DFT results

When interstitial Mo in organosilicate glass (SiCOH) with a CH3/Si ratio of 2/3 (in charge state +1, mean value across supercells) is calculated with DD-PBE0 on r2SCAN geometries (remark: not checked against measurements; the glass is a bond-switching model; an electronic state is unsure; a lower path may be missing), the barrier to migrate 10 Å from its lowest site is 1.50 eV.
We ran r2SCAN ΔSCF on a Ga atom (with a share of the trapped electrons; neighbours O at 1.92, 1.94 and 1.97 Å; nearest metal Ga at 2.48 Å; 1.56 Å from the defect) at an O vacancy with one H 2.9 Å away (charge -1; as H on metal; the missing O was bonded to 3 Ga; the metals nearest to the vacant site are Ga at 1.6 Å, Ga at 1.6 Å, Ga at 2.1 Å, Ga at 3.4 Å and Ga at 3.4 Å) in amorphous Ga-Zn mixed oxide with a molar Ga-to-Zn ratio of 5:1 (remark: not checked against measurements; a learned potential made the glass; metals trap two of the electrons; without the cell's charged background, about 0.2 eV higher per unit of positive charge) and found that its core-level Ga 2p binding-energy shift (relative to its element's mean in the defect-free film) is -0.57 eV.
When an In atom (neighbours O at 2.03, 2.08, 2.09 and 2.13 Å; nearest metal Zn at 3.26 Å; 5.42 Å from the defect) at an O vacancy holding one H (charge 0; as H on metal; the missing O was bonded to 2 In, 1 Ga and 1 Zn; nearest metals In at 1.9 Å, In at 2.5 Å, Zn at 2.6 Å, Ga at 2.9 Å and Zn at 3.4 Å) in low-density a-InGaZnO4 model with ρ = 4.75 g·cm⁻³ is calculated with r2SCAN (remark: not checked against measurements; a learned potential made the glass; it may ionize in a larger cell; this method's Ga and In couplings were 30 to 70% too small in two measured radicals; the isotropic part lacks core polarization; this form is never the stable one in HSE06), the isotropic ¹¹⁵In hyperfine coupling is 176 MHz, the principal ¹¹⁵In hyperfine value (smallest in size) is 175 MHz, the principal ¹¹⁵In hyperfine value (middle in size) is 175 MHz and the principal ¹¹⁵In hyperfine value (largest in size) is 177 MHz.
We ran PBE0-D3(BJ)//ωB97X-D3(BJ) on Ga(C2H5)3 + PH3 → Ga(C2H5)2(PH2) + C2H6 (gas-phase protonolysis) (remark: the same calculation in ωB97M-V missed its lab check on activation energies) and found that its activation enthalpy at 298 K (from separated reactants, singlet path) is 76.1 kJ/mol.
When the band of the O-H stretch of hydrogen-bonded OH bonded to Si (the higher in wavenumber of 2 such; one mode per cell) at the reacting site before the step In-O-H* + HfCl4 → In-O-HfCl3* + HCl (earlier: InMe3 binds at O-H and loses Me as CH4, then H2O replaces the grafted group's Me with OH, releasing CH4 (twice)) on low-cristobalite SiO2(101) (single-silanol coverage: 4.9 nm⁻²) (1.6 nm² supercell) is calculated with rev-vdW-DF2 (remark: not checked against measurements), the infrared intensity (per cell, field normal to the surface) is 300 km/mol.
We ran harmonic transition-state theory on optB88-vdW//rev-vdW-DF2 on the reaction SiHCl3* → SiCl3* + H* on Si-terminated PtSi(011) (axes b < a < c) precovered with 3.8 CH3 per nm² (1.58 nm² cell) (remark: the same calculation in rev-vdW-DF2 missed its lab check on clean surfaces' barriers; may be too fast, as any rise to the separated fragments isn't counted) and found that its log10 of the forward rate constant in s⁻¹ (200 °C) is 9.8, its log10 of the forward rate constant in s⁻¹ (300 °C) is 10.2, its log10 of the forward rate constant in s⁻¹ (400 °C) is 10.5 and its log10 of the reaction probability per collision from the gas (300 °C, if the layer doesn't block it) is -0.7.
When Au on the Zr site in m-zirconium dioxide (spin magnetic moments of 1 and 0 μB in charge states -2 and -3, respectively, metastable in charge state -3) is calculated with DD-r2SCAN, the transition level above valence band (-2/-3) is 4.09 eV and the transition level below conduction band (-2/-3) is 1.92 eV.
We ran harmonic transition-state theory on RPBE//rev-vdW-DF2 on H2O2* → OOH* + H* on Rh(111) precovered with 3.0 CH2CHCH2/nm² (1.01 nm² surface supercell) (remark: any barrier to entering the layer is left out; may be too fast, as any rise to the separated fragments isn't counted; a reactant or product has no intact minimum) and found that its log10 of the reaction probability per collision from the gas (300 °C, if the layer doesn't block it) is -9.3.
We ran ωB97X-D3(BJ) on the TS of the protolysis PtClI(CO)2(g) + HI(g) → PtI2(CO)2(g) + HCl(g) (via the spin-singlet route) and found that its H-Cl distance (forming bond) is 1.51 Å and its H-Cl Mayer bond order (forming bond) is 0.50.
When the sublimation 1/2 Al2(C6H15OSi)4H2(s) → AlC12H31O2Si2(g) (C6H15OSi has SMILES CC(C)(C)[Si](C)(C)[O-]) (molecular crystal, space group Pbcn, 4 formula units per primitive cell) is calculated with r2SCAN+rVV10//rev-vdW-DF2 (remark: the same calculation in rev-vdW-DF2 missed its lab check on differences between like compounds), the static sublimation energy (no vibrations) is 218.5 kJ/mol and the sublimation enthalpy at 298 K (estimated as the static energy minus 2RT) is 213.5 kJ/mol.
We ran TASK on r2SCAN geometries on rutile GeO2 (P42/mnm) with Sb on 4.17% of the Ge sites (1.5×10²¹ cm⁻³) (periodic array of neutral dopants, at the undoped r2SCAN lattice, no spin-orbit coupling) (remark: not checked against measurements) and found that its band velocity relative to the undoped band's (corrected for the array's band folding, at the Fermi surface) is 1.03, its spectral weight kept by the unfolded band (at the Fermi surface) is 85 %, its share of the band on Sb (at the Fermi surface) is 12 % and its share of the band on the replaced atom before doping (at the Fermi surface) is 2.4 %.
We ran r2SCAN+rVV10//rev-vdW-DF2 on the reaction Al(C2H5)3* → Al(C2H5)2* + C2H5* on Al/Ni-terminated NiAl(110) precovered with 3.0 Me-amd per nm² (1.64 nm² cell, Me-amd: N,N'-dimethylacetamidinate) (remark: the same calculation in rev-vdW-DF2 missed its lab check on clean surfaces' barriers; the barrier may be too high, as the path starts above the reactants' lowest state; it binds differently on the clean surface; the clean surface's cell may differ in width) and found that its energy of the transition state less that on the clean surface, both relative to the gas is 1.91 eV.
We ran PBEsol ΔSCF on r2SCAN+rVV10 geometries on a surface Ru atom (bonded to 4 H and 9 Ru; 0.1 Å above the adsorbate-free surface's top heavy atom) beside intact adsorbed CF on Ru(0001) with 1 ML of H in fcc sites (adsorbate coverage of 0.99 per nm²) (remark: its lab check passed, but had no case like this; at best metastable, as a reacted form is lower; a bond of the surface opens) and found that its core-level Ru 3d5/2 binding energy (from the Fermi level, calibrated to one measured line) is 279.87 eV and its core-level Ru 3d5/2 binding-energy shift (relative to the substrate's own line) is -0.12 eV.
We ran r2SCAN with HSE06 band edges on Gd on Ba's site in tetragonal BaTiO3 in P4mm (in the growth that favours it most, with chemical potentials relative to the elements of -1.69 eV for Gd and -1.16 eV for Ba) (remark: the perfect host is probably unstable at 0 K; the guest's 4f shell is frozen; not checked against measurements) and found that its formation energy with Fermi level at valence band top (charge +1) is -3.13 eV and its formation energy with Fermi level in mid gap is -1.48 eV.
When an O vacancy with 2 N in place of 2 O beside it near the interface of orthorhombic Hf0.5Zr0.5O2(100) on amorphous Al2O3 (0.0 Å into the amorphous Al2O3 from interface 1) is calculated with TASK (remark: one site in one model; shallow levels aren't counted; involves a charge at which two N have bonded as N2 or its anion; the defect moves or rebonds away from this site; a nearby site is lower; a lower state of another sort isn't counted; includes a wider rearrangement of the stack; its depth differs with its charge), the stable charge with the Fermi level at the VBM of orthorhombic Hf0.5Zr0.5O2 is 6 e and the stable charge with the Fermi level at the CBM of orthorhombic Hf0.5Zr0.5O2 is -2 e.
When Ga on Hf's site near the interface of amorphous HfO2 on amorphous In3GaZn2O8 (1.4 Å into the amorphous HfO2 from interface 1, at a site bonded to 6 O, Fermi level at the VBM of amorphous In3GaZn2O8, against α-Ga and hcp Hf) is calculated with HSE06 (remark: one site in one model; a hybrid's energy for a metal is a doubtful reference; not checked against measurements), the formation energy (charge 0) is 7.53 eV and the formation energy (charge -1) is 7.71 eV.
When vacancy-mediated Sb diffusion in tantalum mononitride in P-6m2 (Ta sublattice, paired with V_Ta, rich limits at the elemental references or the onset of spontaneous vacancy formation, other compounds not considered) is calculated with RPBE on r2SCAN geometries (remark: the same calculation in r2SCAN missed its lab check; diffusion in real samples may be far faster), the activation energy of diffusion with equilibrium vacancies (Ta-rich) is 6.09 eV and the activation energy of diffusion with equilibrium vacancies (N-rich) is 4.20 eV.
We ran r2SCAN on r2SCAN+rVV10 geometries on a Cl atom (bonded to Ta; 4.2 Å above the adsorbate-free surface's top heavy atom) of intact adsorbed TaCl5 on pristine anatase TiO2(101) (adsorbate coverage of 0.86 per nm²) and found that its Bader charge of Cl (ground state) is -0.50 e, its Bader charge of Cl (with the core hole, counting its charge) is 0.11 e and its adsorbate's gain of Bader electrons with the core hole (which overstates the charge transfer) is 0.24.
When the gas-phase oxidative addition of CH4 to Pt(CH3)2(CO)2 to form PtH(CH3)3(CO)2 is calculated with PW6B95-D3(BJ)//ωB97X-D3(BJ) (remark: the same calculation in ωB97M-V missed its lab check on transition metals' reaction enthalpies; the path may end in a higher isomer of the product), the reaction enthalpy at 298 K is 155.2 kJ/mol.
When an O atom (bonded to 1 Ga and 3 Zn at 1.88 to 2.05 Å) in amorphous oxide with a metal composition of In:Ga:Zn = 1:1:4 (pristine, quenched model 6) is calculated with r2SCAN with semicore states (remark: such values missed their lab check; a learned potential made the glass), the quadrupole coupling C_Q of ¹⁷O is 2.72 MHz.
When aqueous-phase oxidative attack of H2SO5 on the Ge–Ge bond of a GeH(OH)2-GeH3 cluster representing germanium (3 extra explicit H2O, preassociated etchant at 1 mol/L, multistep oxidation) is calculated with ωB97M-V/SMD//B3LYP-D4 (remark: this method missed its lab check), the electronic energy of the reactant complex relative to the separated reactants is -50.0 kJ/mol, the electronic energy of the first transition state relative to the separated reactants (Ge-O forms) is -13.6 kJ/mol, the electronic energy of the first intermediate relative to the separated reactants (adduct) is -25.5 kJ/mol, the electronic energy of the second transition state relative to the separated reactants (H transfer) is -18.8 kJ/mol, the electronic energy of the second intermediate relative to the separated reactants (adduct) is -37.1 kJ/mol and the electronic energy of the product complex relative to the separated reactants is -443.2 kJ/mol.
We ran ωB97X-D3(BJ) on the product complex of the gas-phase protolysis TiHBr3 + H2 → TiH2Br2 + HBr (singlet) and found that its entropy at 298 K and 1 bar relative to the separated reactants is -85.5 J/(mol K) and its total Hirshfeld charge on the first reactant's atoms is -0.04 e.
When Ti(NMe2)4 adsorbed on bare GaN(10-10) (molecular adsorption, coverage 1.01 nm⁻²) is calculated with HSE06-D3//r2SCAN+rVV10 (remark: not checked against measurements; partly dissociated, with a bond stretched by over 18%), the adsorption energy (negative if bound) is -4.29 eV.
We ran r2SCAN+rVV10 on a surface Hf atom (bonded to 3 O and 4 F, and to O of the adsorbate; 2.2 Å below the adsorbate-free surface's top heavy atom) beside intact adsorbed dicobalt hexacarbonyl tert-butylacetylene on fluorinated monoclinic HfO2(-111), with 18.3 F per nm² (coverage 0.76 per nm²) (remark: the surface is metastable, as it has a lower form; a bond of the surface opens) and found that its shortest bond length Hf-O is 1.95 Å, its longest bond length Hf-O is 2.26 Å, its shortest bond length Hf-F is 2.04 Å, its longest bond length Hf-F is 2.38 Å and its bond length Hf-O (to the adsorbate) is 2.42 Å.
We ran detailed balance with unit sticking on r2SCAN+rVV10//rev-vdW-DF2 on Al(CH3CH(CH2)CH3)2(Me-amd)/RhAl(110) (Al/Rh-terminated) (Me-amd: N,N'-dimethylacetamidinate) (remark: the same calculation in rev-vdW-DF2 missed its lab check on binding energies) and found that its log10 of the desorption rate constant in s⁻¹ (300 °C) is 1.1.
When F interstitial at the Ga-core 30° Shockley partial dislocation in gallium(III) arsenide in F-43m (Burgers vector 1/6⟨112⟩, line along ⟨110⟩, glide plane (111), core structure: glide set, with its core atoms paired along the line, one defect per 16.0 Å of line) is calculated with r2SCAN, the distance from F to its nearest atom (at the core, charge +1) is 1.92 Å, the Löwdin charge of F (at the core, charge +1) is -0.47 e, the distance of its best site from the core's centre (charge +1) is 0.7 Å and the excess Voronoi volume of its best site in the clean core (charge +1) is -0.2 %.
When a single Pt adatom on bare C54-TiSi2(001) (surface reaction allowed) is calculated with r2SCAN+rVV10 (remark: this method missed its lab check; it reacts with the surface, and a lower structure may well be missing; the thin slab distorts; the surface is metastable, as it has a lower form), the binding energy against the free atom (positive if bound) is 6.87 eV.
When an O vacancy near the interface of Al2O3 on In-terminated InP(001) (0.1 Å into the amorphous Al2O3 from interface 1, the upper cation-terminated (001) face of InP against Al2O3, at a site bonded to 1 Al + 2 In) is calculated with r2SCAN (remark: one site in one model; shallow levels aren't counted; includes a wider rearrangement of the stack; a lower structure may be missing), the stable charge with the Fermi level at the VBM of InP is 2 e and the stable charge with the Fermi level at the CBM of InP is 0.00 e.
We ran rev-vdW-DF2//r2SCAN+rVV10 on the etch step (*Ge)2(*GeH)Ge• + CH3Cl(g) → (*Ge)2(*GeH)GeCl + CH3(g) (the dangling bond taking Cl from CH3Cl) on (2×1)-reconstructed Ge(100) surface with each dimer atom capped by a single H (1.28 nm² supercell) (remark: not checked against measurements) and found that its adsorption energy before reaction (negative if bound) is -0.24 eV, its reaction energy (from the separated reactants to the separated products) is 0.14 eV, its reaction energy (from the separated reactants to the adsorbed products, before desorption) is 0.07 eV and its desorption energy of the gaseous product is 0.07 eV.
When CH2C on N/Ir(111) at an N precoverage of 3.9 atoms/nm² (1.03 nm² surface supercell) is calculated with rev-vdW-DF2, the net Bader charge on the adsorbate is -0.27 e, the work function change on adsorption is -0.37 eV and the highest harmonic wavenumber of the adsorbate is 3094 cm-1.
We ran ωB97M-V/C-PCM//B3LYP-D4 on Ge-Se bond breaking by acid hydrolysis (H3O⁺, aqueous) in the GeH2(OH)-SeGeH3 cluster model of GeSe (3 extra explicit H2O, [etchant] = 1 M, associative pathway) (remark: this method missed its lab check; probably too high, as the hydronium must stay beside the bond) and found that its Gibbs energy barrier at 25 °C (largest rise from the reactants or any minimum reached first) is 128.5 kJ/mol and its log10 of the Eyring rate per bond in s⁻¹ (25 °C, 1 mol/L of etchant) is -9.7.
We ran LAK on r2SCAN geometries on an In atom (bonded to 5 O; 3.16 Å from the defect) at interstitial H (charge -1; as H on metal; nearest metals Ga at 1.6 Å, Ga at 1.8 Å, Ga at 2.9 Å, Ga at 3.1 Å and In at 3.2 Å) in amorphous In-Ga mixed oxide with a molar In-to-Ga ratio of 1:2 (remark: such values missed their lab check, which had only other elements; a learned potential made the glass; usually not the lowest form at this charge; includes a lasting rearrangement of the glass) and found that its quadrupole coupling C_Q of ¹¹⁵In is -224 MHz.